Simulation summary

HSE06 ΔSCF on r2SCAN+rVV10 geometries predicts that a C atom (bonded to 2 F and 2 C; one of 4 alike) of intact adsorbed octafluorocyclobutane on clean (101)-oriented anatase-type TiO$_{2}$ surface (surface coverage 0.86 nm⁻²) (remark: not checked against measurements) has a core-level C 1s binding-energy shift (relative to C bonded to 2 F and 2 C in gaseous C4F8) of -0.67 eV.
PBEsol ΔSCF on r2SCAN+rVV10 geometries gives a C atom (bonded to 3 H and C; C-C 1.49 Å) of intact adsorbed acetylacetone (enol) on beta-Ga$_{2}$O$_{3}$ (010) (clean surface) (surface coverage 0.73 nm⁻²) (remark: not checked against measurements; the surface is metastable, as it has a lower form; at best metastable, as a reacted form is lower; a bond of the surface opens) a C 1s binding energy shift relative to C bonded to 3 H and C in gas-phase Hacac (1.50 Å from its heavy neighbor) of -0.12 eV.
PBEsol ΔSCF on r2SCAN+rVV10 geometries gives a C atom (bonded to H, C and Co, and to 2 Rh of the surface) of intact adsorbed dicobalt hexacarbonyl tert-butylacetylene on bare Rh(111) (coverage 1.01 per nm²) (remark: not checked against measurements; partly dissociated, with a bond stretched by over 18%; at best metastable, as a reacted form is lower) a core-level C 1s binding-energy shift (relative to C bonded to H, C and 2 Co in gaseous CCTBA, after adding the adsorbate-free surface's work function) of -0.87 eV.
HSE06 ΔSCF on r2SCAN+rVV10 geometries predicts that a C atom (in C6H6N; bonded to H and 2 C; one of 5 alike) of the adsorbed product of the step OH* + aniline → NHPh* + H2O on hydroxylated MgO(111), with 13.1 bridging OH per nm² (coverage 1.09 per nm²) (remark: not checked against measurements; the product may have lower forms) has a core-level C 1s binding-energy shift (relative to C bonded to H and 2 C in gaseous aniline, C-C 1.39 to 1.40 Å) of -2.82 eV.
HSE06 ΔSCF on r2SCAN geometries gives Sc incorporated on the Si sublattice neighboring Ti incorporated on the Si sublattice in 4H-carborundum (4H polytype, charge -1, on the Si site with 4 C at 1.88 to 1.89 Å, atom: C with 2 Si at 1.81 to 1.82 Å, 1 Ti at 1.92 Å and 1 Sc at 2.10 Å, 1.9 Å from the defect) (remark: such values missed their lab check) a C 1s BE shift referenced to the same crystallographic site in the pristine host of -1.60 eV and a C 1s core-level binding energy shift relative to the average over C sites in the perfect crystal of -1.62 eV.
RPBE ΔSCF on r2SCAN+rVV10 geometries gives a C atom (in C8H10O2Ru; bonded to O and Ru, and to 3 W of the surface; one of 2 alike) of the adsorbed product of the step Ru(dmbd)(CO)3 → Ru(dmbd)(CO)2* + CO* (dmbd = 2,3-dimethylbutadiene) on pristine W(110) (surface coverage 0.88 nm⁻²) (remark: not checked against measurements; the product may have lower forms) a C 1s core-level shift (CLS), vacuum-referenced by adding the adsorbate-free surface's work function, from the C with bonded neighbors O and Ru in gaseous Ru(dmbd)(CO)$_{3}$ of -3.58 eV.
RPBE ΔSCF on r2SCAN+rVV10 geometries predicts that a C atom (in C4H9O; bonded to 3 H and C; one of 3 alike) of reacted Hf(OtBu)4 (split into C12H27HfO3 (on O) and C4H9O (on Mo)) on Mo(110)-(2×1)-O (θ = 1/2, 3-fold hollow sites) (surface coverage 0.55 nm⁻²) (remark: not checked against measurements; other products may be lower) has a core-level C 1s binding-energy shift (relative to C bonded to 3 H and C in gaseous Hf(OtBu)4, after adding the adsorbate-free surface's work function) of -0.75 eV.
PBEsol ΔSCF on r2SCAN+rVV10 geometries predicts that a C atom (in C8H21N2Sn; bonded to 3 H and N; one of 4 alike) of the adsorbed product of the step O-H* + Sn(tBu)(NMe2)3 → O-Sn(tBu)(NMe2)2* + HNMe2 on (101) face of alpha-cristobalite SiO$_{2}$ carrying 4.9 hydroxyls per square nanometre as single silanols (surface coverage 0.61 nm⁻²) (remark: not checked against measurements; the product may have lower forms) has a core-level C 1s binding-energy shift (relative to C bonded to 3 H and N in gaseous Sn(tBu)(NMe2)3) of 0.48 eV.
PBEsol ΔSCF on r2SCAN+rVV10 geometries predicts that a C atom (bonded to 2 O and C, and to Si of the surface) of intact adsorbed acetic acid on clean Si(111)(2×2), adatom–rest-atom model (surface coverage 0.65 nm⁻²) (remark: not checked against measurements; the real surface's full reconstruction is left out; at best metastable, as a reacted form is lower; a bond of the surface opens) has a C 1s XPS chemical shift referenced to the C atom bonded to C and 2 O in the free AcOH molecule of -3.20 eV.
r2SCAN ΔSCF on r2SCAN+rVV10 geometries predicts that a C atom (in C8H23HfN4; bonded to 2 H and N, and to C of the surface) of reacted Hf(NMe2)4 (split into C8H23HfN4 (on C) and H (on C)) on bare diamond(100), with symmetric dimers (2×1) (coverage 0.99 per nm²) (remark: not checked against measurements; other products may be lower) has a carbon 1s core-electron binding-energy shift relative to C bonded to 3 H and N in gaseous Hf(NMe2)4, averaged over 8 such atoms of 0.27 eV, an initial-state contribution to the C 1s core-level binding-energy shift relative to C bonded to 3 H and N in gaseous Hf(NMe2)4, averaged over 8 such atoms of 2.02 eV and a final-state relaxation contribution to the C 1s BE shift with respect to C bonded to 3 H and N in the gas-phase tetrakis(dimethylamido)hafnium molecule, averaged over 8 such atoms of -1.75 eV.
HSE06 ΔSCF on r2SCAN+rVV10 geometries gives a C atom (in a molecule with no bond to the surface; bonded to 3 H and C; one of 4 alike) of intact adsorbed Si(OEt)4 on (0001)-oriented β-Si$_{3}$N$_{4}$ with surface concentrations of 6.0 × 10¹⁴ NH$_{2}$/cm² and 6.0 × 10¹⁴ NH/cm² (surface coverage 0.67 nm⁻²) (remark: not checked against measurements) a C 1s CLS referenced to C bonded to 3 H and C in the free Si(OEt)4 molecule of -0.68 eV.
RPBE ΔSCF on r2SCAN+rVV10 geometries gives a C atom (bonded to 3 C) of intact adsorbed Ru(EtCp)2 on pristine Cu(100) (surface coverage 0.99 nm⁻²) (remark: not checked against measurements; partly dissociated, with a bond stretched by over 18%) a core-level C 1s binding-energy shift (relative to C bonded to 3 C and Ru in gaseous Ru(EtCp)2, after adding the adsorbate-free surface's work function) of -1.01 eV.
r2SCAN ΔSCF on r2SCAN+rVV10 geometries gives a C atom (bonded to 3 H and N) of intact adsorbed HNEtMe on bare α-Al2O3(0001) (coverage 0.73 per nm²) (remark: not checked against measurements) a core-level C 1s binding-energy shift (relative to C bonded to 3 H and N in gaseous HNEtMe) of 0.21 eV, an initial-state part of the C 1s shift (relative to C bonded to 3 H and N in gaseous HNEtMe) of 1.16 eV and a final-state (screening) part of the C 1s shift (relative to C bonded to 3 H and N in gaseous HNEtMe) of -0.95 eV.
r2SCAN ΔSCF on r2SCAN+rVV10 geometries predicts that a C atom (bonded to 3 H and Si; one of 6 alike) of intact adsorbed SiMe3(NHSiMe3) on bare monoclinic ZrO2(-111) (coverage 0.75 per nm²) (remark: not checked against measurements; at best metastable, as a reacted form is lower) has a core-level C 1s binding-energy shift (relative to C bonded to 3 H and Si in gaseous SiMe3(NHSiMe3)) of 0.01 eV.
RPBE ΔSCF on r2SCAN+rVV10 geometries gives a C atom (in C12H13Ru; bonded to H, 2 C and Ru, and to Ru of the surface) of reacted (benzene)(1,3-cyclohexadiene)ruthenium (split into C12H13Ru (on Al and Ru) and H (on Ru)) on bare RuAl(110) (coverage 1.00 per nm²) (remark: not checked against measurements; other products may be lower) a core-level C 1s binding-energy shift (relative to C bonded to H, 2 C and Ru in gaseous Ru(C6H6)(chd), C-C 1.42 to 1.43 Å, C-Ru 2.13 Å, after adding the adsorbate-free surface's work function) of -0.40 eV.
RPBE ΔSCF on r2SCAN+rVV10 geometries predicts that a C atom (in C4H10NSi; bonded to 2 H and Si, and to 3 Ti of the surface) of reacted SiMe2(NMe2)2 (split into C4H10NSi (on Ti), 2 × H (on Ti) and C2H6N (on Ti)) on bare Ti(0001) (coverage 0.84 per nm²) (remark: not checked against measurements; other products may be lower) has a C 1s CLS (reference: C bonded to 3 H and Si in gaseous BDMADMS, adsorbate-free surface WF added) of -1.50 eV.
r2SCAN ΔSCF on r2SCAN+rVV10 geometries gives a C atom (in C5H7O2, which has no bond to the surface; bonded to 3 H and C; one of 2 alike) of reacted acetylacetone (enol) (split into C5H7O2 (with no bond to the surface) and H (on N)) on AlN(10$\bar{1}$0) with one NH$_{2}$ adsorbed at each top-layer Al site and one H at each top-layer N site (surface coverage 1.08 nm⁻²) (remark: not checked against measurements; other products may be lower) a C 1s BE shift relative to the free Hacac molecule (C bonded to 3 H and C), 2-atom average of -1.76 eV, an initial-state part of the C 1s shift (relative to C bonded to 3 H and C in gaseous Hacac, a mean over 2 such atoms) of -0.66 eV and a final-state (screening) part of the C 1s shift (relative to C bonded to 3 H and C in gaseous Hacac, a mean over 2 such atoms) of -1.10 eV.
r2SCAN ΔSCF on r2SCAN+rVV10 geometries gives a C atom (in C6H18N3Sn; bonded to 3 H and N; one of 6 alike) of the adsorbed product of the step Sn(NMe2)4 → Sn(NMe2)3* + NMe2* on bare (100) face of TiN (surface coverage 0.86 nm⁻²) (remark: not checked against measurements; the product may have lower forms; the hole is probably overscreened in this small cell) a work-function-corrected C 1s binding energy shift (adsorbate-free surface Φ added) from C bonded to 3 H and N in tetrakis(dimethylamido)tin(IV) vapour of -1.90 eV and a final-state (screening) part of the C 1s shift (relative to C bonded to 3 H and N in gaseous Sn(NMe2)4, after adding the adsorbate-free surface's work function) of -2.05 eV.
PBEsol ΔSCF on r2SCAN+rVV10 geometries gives a C atom (bonded to 2 O) of intact adsorbed CO2 on amorphous HfO2 with 6.7 F per nm² (coverage 0.84 per nm²) (remark: not checked against measurements; one small patch, and a learned potential made the glass; the surface is metastable, as it has a lower form; a bond of the surface opens; less sure, as electrons probably drifted into a level that the hole pulls down) a carbon 1s core-electron binding energy shift (ΔCEBE) from C bonded to 2 O in gaseous CO$_{2}$ of -0.82 eV.
RPBE ΔSCF on r2SCAN+rVV10 geometries gives a C atom (in C5H16NSi2; bonded to 3 H and Si; one of 5 alike) of reacted SiMe3(NHSiMe3) (split into C5H16NSi2 (on Pt) and CH3 (on Pt)) on pristine Pt(111) (surface coverage 0.94 nm⁻²) (remark: not checked against measurements; other products may be lower) a core-level C 1s binding-energy shift (relative to C bonded to 3 H and Si in gaseous SiMe3(NHSiMe3), after adding the adsorbate-free surface's work function) of -0.38 eV.
RPBE ΔSCF on r2SCAN+rVV10 geometries gives a C atom (bonded to H, 2 C and Ru; one of 7 alike) of intact adsorbed Ru(EtCp)2 on Ru(0001) with a quarter monolayer of atomic oxygen adsorbed at hcp hollows in a (2×2) arrangement (surface coverage 0.99 nm⁻²) (remark: not checked against measurements; the hole is probably overscreened in this small cell) a core-level C 1s binding-energy shift (relative to C bonded to H, 2 C and Ru in gaseous Ru(EtCp)2, a mean over 7 such atoms, after adding the adsorbate-free surface's work function) of 0.01 eV.
PBEsol ΔSCF on r2SCAN geometries predicts that a C atom (bonded to 6 Ti at 2.02 to 2.10 Å; 2.9 Å from the defect's centre; 2.0 Å into the electrode from the electrode's other outer plane) at interstitial H (4.1 Å into the electrode from the electrode's outer plane) in a stack of (001)-oriented monoclinic HfO$_{2}$ between (001)-oriented Ti$_{3}$AlC electrodes (remark: atoms' shifts narrowly missed their lab check; one small model of the interface; the stack's own moments are left out) has a C 1s core-level shift relative to the same atom in the defect-free structure of 0.03 eV, a C 1s binding-energy shift excluding final-state screening, vs. the same atom with no defect of 0.03 eV and a final-state relaxation contribution to the C 1s BE shift vs. the same atom with no defect of 0.00 eV.
HSE06 ΔSCF on r2SCAN+rVV10 geometries gives a C atom (bonded to H, C and S, and to Ge of the surface; one of 2 alike) of intact adsorbed thiophene on adsorbate-free Ge(100) with buckled Ge-Ge dimers in a p(2×2) arrangement (surface coverage 0.78 nm⁻²) (remark: not checked against measurements) a core-level C 1s binding-energy shift (relative to C bonded to H, C and S in gaseous thiophene) of -1.29 eV.
PBEsol ΔSCF on r2SCAN+rVV10 geometries gives a C atom (bonded to 3 H and C; 3.2 Å above the adsorbate-free surface's top heavy atom; one of 5 alike) of intact adsorbed W(NtBu)2(NMe2)2 on clean C54-TiSi$_{2}$(001) slab (surface coverage 0.64 nm⁻²) (remark: not checked against measurements; the thin slab distorts; the surface is metastable, as it has a lower form; partly dissociated, with a bond stretched by over 18%; a bond of the surface opens) a core-level C 1s binding-energy shift (relative to C bonded to 3 H and C in gaseous W(NtBu)2(NMe2)2, after adding the adsorbate-free surface's work function) of -1.59 eV.
HSE06 ΔSCF on r2SCAN+rVV10 geometries gives a C atom (in C5H3F6O2; bonded to 3 F and C; one of 2 alike) of reacted hexafluoroacetylacetone (enol) (turned into C5H3F6O2 (with H from the slab, on Si)) on Si0.5Ge0.5(100)-(2×1), with one H on each dimer atom (coverage 0.82 per nm²) (remark: not checked against measurements; one random arrangement of the alloy; other products may be lower) a C 1s chemical shift relative to C bonded to 3 F and C in gas-phase Hhfac, mean of 2 such atoms of -1.95 eV.
r2SCAN ΔSCF on HSE06 geometries predicts that a C atom (bonded to 4 Si at 1.86 to 2.00 Å; 2.8 Å from the defect's centre; 1.3 Å into the 4H-SiC from the interface at the Si face (0001) of 4H-SiC) at interstitial H (charge -1; 1.5 Å into the amorphous SiO2 from the interface at the Si face (0001) of 4H-SiC) in a stack of SiO$_{2}$ (nitrided) on SiC (4H polytype, polar planes) (remark: atoms' shifts narrowly missed their lab check; one small model of the interface; includes a wider rearrangement of the stack; atoms move off their sites) has a C 1s core-level shift relative to the same atom in the defect-free structure of 0.49 eV.
CCSD(T) with a fixed core hole on r2SCAN+rVV10 geometries gives a C atom (bonded to 3 H and C; one of 2 alike) of gaseous butane (free molecule) a carbon 1s core-electron binding energy shift (ΔCEBE) from C bonded to 4 H in gaseous CH$_{4}$ of -0.35 eV.
r2SCAN ΔSCF predicts that C incorporated on the O sublattice neighboring Mg incorporated on the Hf sublattice in ordered Hf$_{0.5}$Zr$_{0.5}$O$_{2}$ [Pc, monoclinic] (polar orthorhombic phase, Hf and Zr in alternate (001) planes, charge -2, on the O site with 2 Hf at 2.04 to 2.14 Å and 1 Zr at 2.17 Å, atom: C with 1 O at 1.53 Å, 2 Zr at 2.13 to 2.47 Å, 1 Hf at 2.18 Å and 1 Mg at 2.21 Å, part of the defect) (remark: such values missed their lab check) has a C 1s BE shift referenced to the carbon-on-oxygen defect with charge -2 of 2.17 eV, an initial-state C 1s binding-energy shift with respect to the C_O defect with charge -2 of 2.01 eV and a final-state component of the C 1s CLS (vs. C_O with q = -2) of 0.16 eV.